[band alignment (HSE06, as a correction to r2SCAN+rVV10)] CuCdGaS3 [Cm], (010) surface: CBM energy above the H⁺/H₂ level at pH 7 (HSE06) = -0.14 eV, E(O₂/H₂O) − EV (HSE06, pH 7) = 0.37 eV, min(HER margin, OER margin) at pH = 7 (HSE06, most stable surface) = -0.14 eV
[r2SCAN+rVV10] Zn2TeSe [P-4m2, no. 115], interstitial F (F_i): ΔV on adding one F atom = 2.3 Å^3, F-induced change in net cell magnetic moment (one atom added) = 0.00 Bohr magnetons
[r²SCAN] ScAlSi [Cmcm, no. 63]: surface energy of the most stable facet and termination = 1.11 J/m2, Φ (lowest-energy face, lowest-energy termination) = 4.15 eV
[HSE] Ag2HgSiO4 [I-4, no. 82]: electron Fermi-surface complexity factor calculated with the HSE06 hybrid functional = 1, me* (HSE06, lightest direction) = 0.32 m0, HSE06 electron effective mass along the heaviest direction = 0.37 m0, assured electron Fermi-surface complexity factor Nv*K* at the HSE06 level = 1, assured conduction-band density of states effective mass at the HSE06 level = 0.33 m0
[HSE06 with spin-orbit coupling where it matters, over all directions] MgGa2SiN4 [I-42m, no. 121]: electron effective mass = 0.30 m0
[RPBE] Ti3B4 [Immm], (001) surface: N adsorption energy (RPBE) = -2.63 eV
[r²SCAN] Ca12V7MoO32 [P1, no. 1]: ρ_calc = 3.62 g/cc, energy relative to competing phases = 14 meV per atom, cohesive energy Ec = 6.00 eV/atom
[r²SCAN] Hf3CuGa3 [Cmcm, no. 63], (0 0 1)-oriented surface: surface energy γ = 1.76 J/m2
[r2SCAN+rVV10] Mn5GeSi2 [Amm2]: cell volume per atom = 12.9 A^3/atom
[r2SCAN+rVV10] Ga2SiS [I-42d]: magnetization M = 0.00 μB per atom
[r2SCAN+rVV10] NbRhSn [F-43m, no. 216], (3 1 1)-oriented surface (remark: may be polar): surface energy γ = 2.36 J/m2
[r²SCAN] In2GeTe [I-42d, no. 122] (remark: no self-trapped carrier was found): EST (hole) = 0.00 eV
[r2SCAN+U] Sr15Cu8MgIr8O48 [P1, no. 1]: magnetization M = 0.05 μB per atom
[r²SCAN] U3Pt5Si [Ima2, no. 46] (remark: the magnetic order is undecided): magnetization M = 0.79 μB per atom
[r²SCAN] Y3Ir3Al [Cmcm, no. 63], (0 1 0)-oriented surface: surface energy γ = 1.43 J/m2
[HSE] ScInS3 [Fddd]: theoretical energy band gap = 2.36 eV